DFT results

Task: estimate the BEEF-vdW result for Ta substituting for Mo in β-MoGe2 [I4/mmm] (1 in 9) (remark: doubtful: it includes the strain energy of another functional's geometry).
Answer: substitution energy 0.04 eV

Task: estimate the r2SCAN result for Au substituting for Ti in TiS [P63/mmc] (1 in 18).
Answer: substitution energy 4.04 eV

Q: What does PBEsol give for Sn substituting for Li in ilmenite-type LiNbO3 [R-3] (1 in 8)?
A: The substitution energy is 4.09 eV.

Task: estimate the PBEsol result for the Ti_{Cd} defect in chalcopyrite CdSiP2 (on 1 of 10 sublattice sites).
Answer: substitution energy 0.17 eV

Task: estimate the LDA result for the S_{Te} defect (4-fold site) in Sc3Te4 [Pbam] (on 1 of 16 sublattice sites) (remark: doubtful: it includes the strain energy of another functional's geometry).
Answer: substitution energy -1.16 eV

Q: What does PET-OMat-S (machine-learned potential) give for Hf substituting for Zr in Zr4CoAg [P4/mcc] (1 in 16)?
A: The substitution energy is -0.01 eV.

Task: estimate the HSE06 result for the W_{Pb} defect in PbO2 [Pnma] (on 1 of 8 sublattice sites) (remark: doubtful: the cell isn't fully relaxed).
Answer: substitution energy -5.85 eV

Task: estimate the r2SCAN+SOC result for the In_{Nb} defect (site 2 of 2) in NbSe2 [P63/mmc] (on 1 of 12 sublattice sites) (remark: doubtful: it includes the strain energy of another functional's geometry).
Answer: substitution energy 3.05 eV

Task: estimate the r2SCAN+SOC result for Pd substituting for Ag (next to 5 Ag, 4 Au and 3 In) in Au2Ag3In2 [C2/m] (1 in 12) (remark: doubtful: it includes the strain energy of another functional's geometry).
Answer: substitution energy -0.55 eV

Task: estimate the MACE-MPA-0 (machine-learned potential) result for Na substituting for Li in Li2NbVSe4 [P-6m2] (1 in 8).
Answer: substitution energy 0.33 eV

Q: What does PET-OMAD-S (machine-learned potential) give for the K_{Ba} defect in MgSrBa2O [P4/mmm] (on 1 of 12 sublattice sites)?
A: The substitution energy is 0.69 eV.

Q: What does rVV10 give for the I_{Te} defect in Sn3S3Se2Te [P1] (on 1 of 4 sublattice sites)?
A: The substitution energy is -1.06 eV.